Computed values

Task: estimate the hybrid DFT (HSE06) result for a Cl-for-B substitution (9-fold site) in Ti₃B₄ in C2/m, #12 (substituted fraction x = 1/20).
Answer: substitution energy E_sub 3.87 eV

Task: estimate the DFT (LDA) result for NiPbF6 in R-3.
Answer: largest local spin magnetic moment μ_spin 1.642 Bohr magnetons

Task: estimate the DFT (PBEsol) result for a Sn₆AuNi(1 1 0) slab in C2/m, #12 (9.9 Å slab).
Answer: surface energy 0.63 J m⁻²

Task: estimate the WC result for PtSi₂ in Pnnm, #58.
Answer: density of states within about 0.2 eV of the Fermi energy 0.339 states/eV per atom